First-principles data

Within HSE06 (relaxed in HSE06), O_i defect in amorphous In-Ga-Zn oxide, cation ratio In:Ga:Zn = 10:1:1 (at a site where it rests at charge 0 as a peroxide ion, with O bonded to Ga at 1.86 Å, In at 2.40 Å, and O bonded to Zn at 2.19 Å, In at 2.20 Å, In at 2.22 Å, Fermi level at the conduction band minimum, against ½O2) (remark: a learned potential made the glass; not checked against measurements, and a related check on crystals missed; one site in one model; a lower form exists) is found to have an E_f (q = -2) of -0.90 eV.

the fluorine-on-oxygen substitutional defect in InGaZnO4 (amorphous, 3 K/ps cooling) (O site with d(O–Ga) = 1.90 Å, d(O–Zn) = 1.92, 2.01 Å and d(O–In) = 2.30 Å in the defect-free cell, ε_F at CBM, μ = ½E(F2) and ½E(O2)) was studied in DD-PBE0 (remark: a learned potential made the glass; not checked against measurements; one site in one model; includes a lasting rearrangement of the glass), where its E_f (q = +1) equals -0.07 eV.

Within HISS, interstitial F in amorphous Ga-Zn oxide (Ga:Zn = 2:1) (at a site where it rests at charge -1 as a fluoride ion, with F bonded to Zn at 2.01 Å, Ga at 2.07 Å, Zn at 2.20 Å, Fermi level at the conduction band minimum, against ½F2) (remark: a learned potential made the glass; not checked against measurements; one site in one model; includes a lasting rearrangement of the glass) is found to have an E_f (q = -1) of -4.06 eV.

interstitial C near the interface of nitrided SiO2 on 4H-SiC(11-20) (0.1 Å into the amorphous SiO2 from interface 2, bonded to 1 H + 1 N + 1 Si at charge +2, bonded to 1 O + 2 Si at charge -2, Fermi level at the VBM of 4H-SiC, against graphite) was studied in HISS (remark: one site in one model; includes a wider rearrangement of the stack; its rebonding leaves an atom further out short of a bond; not checked against measurements), where its E_f (q = -1) equals 7.65 eV.

atomic Al adsorbed on Al/Rh-terminated RhAl(110) precovered with 8.9 O per nm² (periodic surface cell of 1.01 square nanometres) was studied in rev-vdW-DF2 (remark: this method missed its lab check on clean surfaces; the surface itself rearranges; may include a further rebuilding of the surface), where its formation energy with solid elemental Al as reference equals -2.29 eV and its adsorption energy relative to that on the clean surface (positive = destabilized) equals -1.69 eV.

Within r²SCAN+rVV10//rev-vdW-DF2, cyclo[C(CHCH)CCCHCH] adsorbed on Al-terminated NiAl(100) (remark: the same calculation in rev-vdW-DF2 missed its lab check) is found to have an E_f (vs. CH4(g), H2(g)) of 7.78 eV.

Within RPBE//rev-vdW-DF2, H adsorbed on the Rh(211) surface with 1.7 preadsorbed EtCp ligands per nm² (periodic surface cell of 1.78 square nanometres) (remark: the same calculation in rev-vdW-DF2 missed its lab check on clean surfaces) is found to have an E_form (ref. H2(g)) of -0.34 eV.

Within r²SCAN+rVV10//rev-vdW-DF2, atomic C adsorbed on Mo(321) precovered with 9.0 C per nm² (1.11 nm² cell) (remark: the same calculation in rev-vdW-DF2 missed its lab check on clean surfaces; the surface itself rearranges; the search may have missed a lower arrangement of the layer; may include a further rebuilding of the surface) is found to have an E_f (vs. CH4(g), H2(g)) of 0.72 eV and an adsorption energy relative to that on the clean surface (positive = destabilized) of -0.37 eV.

Si replacing Ga near the interface of an amorphous SiO2 layer on amorphous InGaZnO4 (1.8 Å into the amorphous InGaZnO4 from interface 2, at a site bonded to 5 O, Fermi level at the VBM of amorphous InGaZnO4, against Si and α-Ga) was studied in HSE06 hybrid DFT (remark: one site in one model; not converged with the cell's size; a hybrid's energy for a metal is a doubtful reference; not checked against measurements), where its E_f (q = +1) equals -4.04 eV.

O_i in the interface region of Al2O3 on Ga-terminated GaAs(001) (1.0 Å into the amorphous Al2O3 from interface 2, the lower cation-terminated (001) face of GaAs against Al2O3, bonded to 1 Al + 2 Ga at charge +2, bonded to 1 Al + 2 Ga at charge -2, Fermi level at the VBM of GaAs, against O2 molecules) was studied in HISS (remark: one site in one model; includes a wider rearrangement of the stack; the defect moves or rebonds away from this site; not converged with the cell's size; not checked against measurements), where its E_f (q = 0) equals -1.81 eV.

F interstitial in an amorphous Ga-Zn mixed oxide (Ga:Zn = 5:1 by moles of metal) (averaged across sites, E_F at the CBM, relative to half the F2 energy) was studied in HSE06 hybrid DFT (remark: a learned potential made the glass; not checked against measurements), where its E_f (q = -1) equals -3.62 eV.

interstitial carbon near the 4H-SiC(0001)/Al2O3 interface (0.5 Å into the amorphous Al2O3 from interface 2, the C face, (000-1), of 4H-SiC against Al2O3, bonded to 1 C + 3 Si at charge +2, bonded to 2 Al + 1 C + 1 Si at charge -4, Fermi level at the VBM of 4H-SiC, against graphite) was studied in HSE06 hybrid DFT (remark: one site in one model; includes a wider rearrangement of the stack; its depth differs with its charge; not checked against measurements), where its E_f (q = +2) equals 0.08 eV and its E_f (q = +1) equals 1.21 eV.

Hf(NH3)I/HfN(100) with mixed Hf/N termination was studied in rev-vdW-DF2 (remark: this method missed its lab check), where its ΔE_form (ref. Hf(s), HI(g), NH3(g), H2(g)) equals -1.98 eV.

V_O near the orthorhombic HfO2(100)/amorphous Al2O3 interface (3.9 Å into the amorphous Al2O3 from interface 2, at a site bonded to 3 Al, Fermi level at the VBM of orthorhombic HfO2, against O2 molecules) was studied in r2SCAN meta-GGA (remark: one site in one model; not checked against measurements), where its E_f (q = +1) equals 3.93 eV and its E_f (q = 0) equals 6.68 eV.

Within r2SCAN meta-GGA, an Al vacancy near the SiO2/Al0.25Ga0.75N interface, polar faces of Al0.25Ga0.75N (3.1 Å into the Al0.25Ga0.75N from interface 1, the metal face, (0001), of Al0.25Ga0.75N against SiO2, at a site bonded to 4 N, Fermi level at the VBM of Al0.25Ga0.75N, against fcc Al) (remark: one site in one model; the defect moves or rebonds away from this site; not converged with the cell's size; an unsure charge correction; not checked against measurements) is found to have an E_f (q = +4) of 8.44 eV.

SiHI2 on Si-terminated PtSi(011) (cell axes b < a < c) pre-covered with 17.7 Pt/nm² (periodic surface cell of 1.58 square nanometres) was studied in r²SCAN+rVV10//rev-vdW-DF2 (remark: the same calculation in rev-vdW-DF2 missed its lab check on clean surfaces; a pose with a barely broken bond is lower; an adsorbed state may be short-lived), where its formation energy relative to HI(g), SiH4(g) and H2(g) equals -3.75 eV and its adsorption energy relative to that on the clean surface (positive = destabilized) equals -0.90 eV.